Calculated properties

Sc$_{2}$Au$_{4}$ZnGa in R$\bar{3}$m, (11$\bar{2}$0) surface plane, 11.5 Å thick layer
functional: PBEsol
surface energy: 1.14 J/m2

LaPt$_{4}$CuGa$_{2}$ in R$\bar{3}$m
functional: HISS
density of states within about 0.4 eV of the Fermi level: 0.320 states/eV per atom

Mg$_{2}$Mn$_{2}$TeSe$_{3}$ in Fmm2
functional: PBEsol
remark: not the ground state
density: 4.056 g/cm³
mean distance to the nearest neighbour: 2.552 Å
lattice constant a: 8.485 Å
lattice constant b: 8.518 Å
lattice constant c: 11.85 Å
mean distance from Te to its 4 nearest neighbours: 2.726 Å

Ta$_{2}$VFe in P4/mmm
functional: PBEsol
elastic constant C12: 179.7 GPa
elastic constant C13: 153.5 GPa
elastic constant C33: 355.2 GPa
elastic constant C44: 85.00 GPa
largest spin moment on one atom: 0.463 μB
Poisson's ratio (Hill average): 0.328

Ru3CuAl2 in P-3m1
functional: PET-OMat-S (machine-learned potential)
formation energy: -0.27 eV/atom

HfTi$_{2}$O in Cmmm, (100) surface plane, 11.4 Å thick layer
functional: HSE06
remark: doubtful: it includes the strain energy of another functional's geometry
surface energy: 2.05 J/m2

Ag$_{2}$NiCr$_{2}$Se$_{6}$ in C2/m, neutral selenium vacancy defect (VSe) (site 2 of 2), vs. pure elements, 33 atoms/cell
functional: PBEsol
formation energy: 1.41 eV

NbW$_{2}$Ge$_{2}$Si$_{4}$ in Fmm2, manganese dopant on a niobium site (MnNb), 1 of 4 replaced
functional: r²SCAN
density of states within about 0.4 eV of the Fermi level: 0.214 states/eV per atom

Sc$_{4}$Rh$_{2}$CoPd in R$\bar{3}$m, (10$\bar{1}$0) surface plane, 3.9 Å thick layer
functional: PBEsol
density of states within about 0.2 eV of the Fermi level: 0.797 states/eV per atom

Nb$_{4}$Mo$_{3}$Rh in Pmmm, tungsten dopant on a niobium site (WNb) (next to 4 Mo and 4 Rh), 1 of 16 replaced
functional: PBEsol
substitution energy: 0.67 eV

MgHg$_{3}$S$_{3}$Se in R3m, (11$\bar{2}$0) surface plane, 10.4 Å thick layer
functional: PBEsol
ionization energy: 5.57 eV

chalcopyrite ZnSnAs2 in I-42d, Ag substituting for Zn, 1 in 8
functional: HSE06
remark: doubtful: it includes the strain energy of another functional's geometry
substitution energy: 1.63 eV

Cd$_{3}$HgS$_{3}$Te in P1
functional: PBEsol
volume: 27.1 Å³/atom

Hf3ZrAu4In2 in Amm2
functional: r²SCAN
transverse speed of sound in a polycrystal: 2.136 km/s
elastic Debye temperature: 262.1 K

α-Pt$_{2}$Si, zinc dopant on a platinum site (ZnPt), dopant: Zn, 12.5%
functional: HSE06
density of states within about 0.4 eV of the Fermi level: 0.262 states/eV per atom

Ta$_{3}$W$_{2}$Mo in Cmmm, (010) surface plane, 6.8 Å thick layer
functional: EAM (force field)
surface energy: 2.14 J/m2